Computed values

Crystal, Space group, System, Functional, Remark, Result
"hydroxylated w-ZnO(10-10), 3.0 OH_t + 3.0 OH_b + 3.0 H2O per nm²", -, "S atom (in C2H5S; bonded to C, and to Zn of the surface; accepting 2 H bonds from O) of reacted EtSH (split into C2H5S (on Zn) and H2O (with OH from the slab, with no bond to the surface)), coverage = 0.75/nm2", PBEsol ΔSCF on r²SCAN+rVV10 geometries, "its lab check passed, but had no case like this; other products may be lower", "EB(S 2p3/2) (adsorbate-free surface E_vac = 0, calibrated to one experimental line) 166.29 eV"
4H-CSi, -, "Si_{C}-F_{i}, hexagonal C site, spin moment 1 μB in charge state 0 and 0 μB in charge state -1", DFT-HSE06, one charge is never the lowest (negative U); such values missed their lab check, full width at half maximum of the emission band at 0 K for electron capture at charge 0 0.45 eV; PL band width W(0 K) for hole capture by the -1 state 0.38 eV
wurtzite AlN, "P63mc, hexagonal", "W_{Al}, charge +1, spin 1, about C3v symmetry, nucleus: Al with 4 N at 1.86 to 1.92 Å, 2.96 Å from the atom with the most spin, mean of 3 alike", DD-PBE0 on HSE06 geometries, -, aluminum-27 nuclear quadrupole coupling eQV_zz/h 6.05 MHz; Voronoi spin population of the atom 0.015 electrons
Si-N cleavage reaction in silicon nitride wet etching by aqueous H2F3⁻ (model cluster Si(NHSiH3)F2-NHSiH3), -, "associative pathway, 3 additional explicit waters, etchant concentration 1 mol/L", r²SCAN-D4/SMD//B3LYP-D4, "this method missed its lab check; no saddle was found, so a constrained structure stands in for it", "Gibbs energy at 25 °C of the fifth transition state, in which the silicon–nitrogen bond breaks, measured from the separate reactants -36.5 kJ/mol"
polar orthorhombic HfO2 (space group 29) with cation-site Gd at 6.25% and compensating O vacancies on 1.56% of the O sublattice, -, "(001) layer under equibiaxial strain of -1%, one Hf30Gd2O63 special quasi-random cell, domain-wall-free switching with interchange of spacer and polar sublayers", r²SCAN+rVV10, 4f levels left out, transition-state cell volume normalized per cation site 33.09 Å3; calculated electronic band gap (at the transition state) 4.2 eV
zircon-type O4SiZr, -, "H_{i}-H_{i}, charge -1, spin 1/2, about C1 symmetry, nucleus: Zr with 8 O at 2.19 to 2.33 Å and 1 H at 2.31 Å, with the most spin", PBEsol on HSE06 geometries, not checked against measurements; this charge is never the stable one, ⁹¹Zr quadrupole coupling constant CQ -35.9 MHz
a single Cr adatom on Cu(100), -, -, DFT-PBEsol, the same calculation in r2SCAN+rVV10 missed its lab check on barriers, "surface migration energy by the hopping mechanism, easiest direction 0.441 eV"
Cl on O's site in amorphous In-Ga-Zn oxide (In:Ga:Zn = 5:1:3), -, "at an O site originally bonded to Ga at 1.88 Å, In at 2.16 Å, In at 2.18 Å, In at 2.23 Å", DFT-r2SCAN, a learned potential made the glass; not checked against measurements; one site in one model, "Fermi level, counted upwards from the conduction band minimum, at which the ion takes two electrons and parts into a neutral O vacancy and a distant ion (charge +1) 0.65 eV"